Computed values

Q: What does DFT-HSE06 give for HfZr3Cu2 (P4mm)?
A: The volume is 19.4 Å³/atom.

Q: What does DFT-PBEsol give for Sm₆Zn₂CuAl₃ (Cmmm, #65)?
A: The volume is 23.9 Å³/atom.